r²SCAN run on heavily In-doped ZnO (P6₃mc) at a doping level of 8.8×10²⁰ cm⁻³ (2.08% of Zn replaced), periodic dopants in charge state q = 0, undoped lattice parameters from r2SCAN, w/o SOC (remark: not checked against measurements) finished: Ω_cell × rms electron–dopant matrix element M_kk′ for k and k′ 0.60 Å⁻¹ apart at 1.05 eV from the band edge = 100 eV Å³
HSE06 run on La5Ru3Al2 (space group I213), r2SCAN structure finished: ρλ at constant λ = 33.7 ×10⁻¹⁶ Ω m²
PBEsol on HSE06 geometries run on 2H-aluminum nitride, Al on the N site, charge +1, spin 3/2, about C3v symmetry, nucleus: Al with 4 N at 1.85 to 1.95 Å and 1 Al at 2.61 Å, 4.58 Å from the atom with the most spin, mean of 3 alike (remark: the sign means little, as η is near 1) finished: ²⁷Al nuclear quadrupole coupling constant (NQCC) = -6.96 MHz
r2SCAN on HSE06 geometries run on zinc-blende SiGe (space group F-43m), C interstitial, an ordered alloy, charge +1, spin 1/2, about C2v symmetry, nucleus: C with 2 Si at 1.84 Å and 1 Ge at 1.88 Å, part of the defect and with the most spin (remark: sensitive to the k-mesh; rough, as it's sensitive to the k-mesh; in a test radical the isotropic part was over 25% off the all-electron value) finished: A_iso(¹³C) = 106 MHz, axial component b of the carbon-13 hyperfine tensor (A∥ = a + 2b) = 50.5 MHz